{"formula": "Rb4FrH5", "sg": "Immm", "case": "(100) surface, 6.4 Å thick film", "xc": "GGA-PBEsol", "E_vac − E_CBM [eV]": 1.3}